With optB86b-vdW on r2SCAN geometries, we obtain for an Ir atom occupying a N lattice site in Ta4N5 (#87) (energetically preferred site among the inequivalent ones) (remark: not checked against measurements) an E_sol(Ir) vs. bulk Ir and N2 of 4.20 eV.
Calculations on tantalum at a Σ5 (001) twist grain boundary in face-centered cubic copper (substituted for Cu, areal solute concentration 1.56 atoms/nm²) with r2SCAN meta-GGA yield a nearest-neighbor Ta-Cu distance (shortest) of 2.65 Å, a Bader charge of the Ta solute of 1.22 e and a dilation normal to the GB plane relative to the clean GB of 0.09 Å.
Calculations on the band of the wag of CH2 bonded to C and N (mixed with the umbrella of CH3 bonded to C; 4 modes per cell) at the reacting site after the step Hf(NEtMe)4 → Hf(NEtMe)3* + NEtMe* on unpassivated Ge(100) reconstructed into asymmetric dimers with p(2×2) periodicity (cell area 1.3 nm²) with r2SCAN+rVV10 (remark: not checked against measurements; the product may have lower forms) yield an infrared intensity per cell for polarization perpendicular to the surface of 5.6 km/mol.
With HSE06 hybrid DFT, we obtain for oxygen vacancy near the Al2SiO5/GaN(0001) interface (3.0 Å into the amorphous Al2SiO5 from interface 1, the Ga face, (0001), of GaN against Al2SiO5, total charge +1, reaction: H in the O vacancy → the vacancy + H on a nearby anion) (remark: one path at one site in one model; not checked against measurements) an Ea (forward) of 1.98 eV.
With DFT (PBEsol), we obtain for vacancy-assisted diffusion of substitutional Sn on Ag sites in face-centered cubic Ag (path: the lowest for long-range travel) (remark: a rival form or path lies close; this method missed its lab check) a migration energy Em at ΔV/V0 = -1.5% (hydrostatic) of 0.797 eV, a migration energy Em at ΔV/V0 = +1.5% (hydrostatic) of 0.732 eV, a lowest migration barrier over all orientations under -2% biaxial strain in the (111) plane of 0.804 eV, a lowest migration barrier over all orientations under +2% biaxial strain in the (111) plane of 0.692 eV, a minimum hopping barrier among orientations at ε = -1% under uniaxial stress σ ∥ [100] of 0.738 eV and a minimum hopping barrier among orientations at ε = +1% under uniaxial stress σ ∥ [100] of 0.708 eV.
With PBEsol + Landauer transport, we obtain for B solutes at the coherent Σ3 (112) twin, tilt axis [1-10], in bcc W (interstitial solute, areal density 1.36 nm⁻²) (remark: the same calculation in r2SCAN missed its lab check on pure metals' clean boundaries; may not be converged) an excess specific resistance relative to the clean boundary of -0.003 fΩ m², a specific resistance of 0.960 fΩ m², an average reflection probability R of 47.0 % and a specific Landauer conductance (per unit area) of 0.4889 ×10¹⁵ S/m².
Calculations on a W atom occupying an In lattice site in ordered In0.5Al0.5P (#115) with DD-RSH-CAM yield a luminescence band width at 300 K for capture of a hole by the defect with charge 0 of 0.28 eV.
With HSE06 hybrid DFT, we obtain for substitutional N at the O site in an amorphous Al2O3 stack between TiN(001) electrodes with 5.2 extra O/nm² (N = 8.6×10¹³ cm⁻², a-Al2O3 site coordinated to 3 Al, 5.3 Å from the electrode's outermost plane at interface 1) (remark: one site in one model; the defect moves or rebonds away from this site) a stable charge state for EF at the electrode Fermi level of 2 e, a defect-induced gain in Bader electrons of the electrode of 0.75, a d(N–O), shortest bond of the N atom of 1.340 Å and a QTAIM atomic charge of N of -0.81 e.
Calculations on the reaction Sn(CF3COO)2* + F* + CF3COOH(g) → Sn(CF3COO)3* + HF(g) at a top Sn atom (originally bonded to 6 F) on SnF4(001) (1.65 nm² cell) with rev-vdW-DF2//r2SCAN+rVV10 (remark: not checked against measurements; a state may be metastable) yield a ΔE of ligand uptake of 0.22 eV.
With CCSD(T)//ωB97X-D3(BJ), we obtain for the gas-phase ion-pair formation e⁻ + SbCl2(OSiMe3) → SbCl(OSiMe3)⁺ + Cl⁻ + e⁻ (remark: not checked against measurements) a thermochemical threshold at 0 K of 7.42 eV.
With transition-state theory on RPBE//r2SCAN+rVV10, we obtain for the reaction O-Mn(EtCp)* + H2 → O-MnH* + EtCpH (co-reactant's ligand exchange; following O-H* + Mn(EtCp)2 → O-Mn(EtCp)* + EtCpH; the grafted Mn is bonded to one O and one OH of the surface) on α-cristobalite SiO2(101) with 4.9 single silanols per nm² (1.63 nm² cell) (remark: r2SCAN+rVV10 missed its lab check on barriers) a log10 of the number of barrier crossings per second per free site from the gas at 1 Torr, 100 °C of -11.4, a log10 of the number of barrier crossings per second per free site from the gas at 1 Torr, 200 °C of -8.2, a log10 of the number of barrier crossings per second per free site from the gas at 1 Torr, 300 °C of -6.1 and a log10 of the number of barrier crossings per second per free site from the gas at 1 Torr, 400 °C of -4.6.
With DD-RSH-CAM, we obtain for a Sb atom occupying a Ga lattice site in ordered Ga0.25Al0.75P (#215) (alloy with ordered site occupancies) a luminescence band width at 300 K for capture of a hole by the defect with charge +1 of 0.28 eV.
Calculations on B on Si's site next to Cl on C's site in 4H-SiC (P63mc) (4H polytype, charge 0, on the C site with 4 Si at 1.88 to 1.90 Å and the Si site with 4 C at 1.88 to 1.89 Å, atom: Cl with 3 Si at 2.19 to 2.62 Å and 1 B at 2.37 Å, part of the defect) with HSE06 ΔSCF on r2SCAN geometries (remark: such values missed their lab check, which had only other elements) yield a Cl 2p core-level shift with respect to Cl_C in the +3 charge state of -2.10 eV.
With DFT (PBEsol), we obtain for the band of the antisymmetric N-C stretch of CH3 bonded to N (mixed with the bend of OH bonded to two Al; rock of CH3 bonded to N; one mode per cell) at the reacting site before the step O-H* + O-SiMe2(NMe2)* → (O)2SiMe2* + HNMe2 (earlier: SiMe2(NMe2)2 binds at O-H and loses NMe2 as HNMe2) on hydroxylated α-Al2O3(0001) (15.3 bridging OH/nm²) (cell area 1.4 nm²) (remark: such values missed their lab check in r2SCAN+rVV10) a ν̃_harm of 1199 cm-1.
Calculations on the homogeneous gas reaction in which RuHCl(CO)3 and AlH3 swap ligands to yield RuH2(CO)3 and AlH2Cl with PBE0-D3(BJ)//ωB97X-D3(BJ) (remark: not checked against measurements) yield an enthalpy of reaction at 298 K of -72.6 kJ mol⁻¹.
With r2SCAN ΔSCF on r2SCAN+rVV10 geometries, we obtain for a surface Y atom (bonded to 5 O, and to O of the adsorbate; 1.5 Å below the adsorbate-free surface's top heavy atom) beside reacted HCOOH (split into CHO2 (on Y) and H (on O)) on (111) facet of Y2O3 in the bixbyite structure, hydroxylated to 3.1 bridging OH per nm² (at a coverage of 0.52/nm²) (remark: its lab check passed, but had no case like this; its calibration, in a metal, may not carry over; other products may be lower; less sure for a transition metal in a compound) a binding energy Eb of the yttrium 3d5/2 level with respect to the vacuum level of the surface without adsorbates (calibrated to one measured line) of 160.45 eV.